Simulation summary

LaYBC2(100) in I4mm, 9.4-Å-thick slab; r²SCAN; mean distance to the nearest neighbour: 1.843 Å; shortest distance between two atoms: 1.450 Å
Ni-Al compound Ni3Al in Pmmn, (100) slab, 8.1-Å-thick slab; r²SCAN; mean distance to the nearest neighbour: 2.441 Å; distance between the film's outermost nuclei: 6.109 Å; shortest distance between two atoms: 2.423 Å
Rh-Pt-Cu compound RhPtCu2 in R3m, (11-20) slab, 5.3-Å-thick slab; r²SCAN; mean distance to the nearest neighbour: 2.516 Å; distance between the film's outermost nuclei: 4.036 Å; shortest distance between two atoms: 2.480 Å
yttrium telluride YTe2 in P4/nmm, (100) slab, 11.0-Å-thick slab; r²SCAN; mean distance to the nearest neighbour: 3.091 Å; distance between the film's outermost nuclei: 10.03 Å; shortest distance between two atoms: 3.027 Å
yttrium iridium silicide Y2IrSi2 in C2/m, (010) slab, 6.3-Å-thick slab; r²SCAN; mean distance to the nearest neighbour: 2.606 Å; distance between the film's outermost nuclei: 4.317 Å; shortest distance between two atoms: 2.281 Å
InAl3PAs3(11-20) in P3m1, 10.1-Å-thick slab; HSE06; mean distance to the nearest neighbour: 2.432 Å; distance between the film's outermost nuclei: 9.050 Å; shortest distance between two atoms: 2.310 Å
yttrium niobium nitride Y4NbN5 in I4, (100) slab, 11.2-Å-thick slab; r²SCAN; mean distance to the nearest neighbour: 2.210 Å; distance between the film's outermost nuclei: 10.57 Å; shortest distance between two atoms: 1.907 Å
NaCdPS4(100) in I-4, 12.8-Å-thick slab; GGA-PBEsol; mean distance to the nearest neighbour: 2.210 Å; distance between the film's outermost nuclei: 11.58 Å; shortest distance between two atoms: 1.970 Å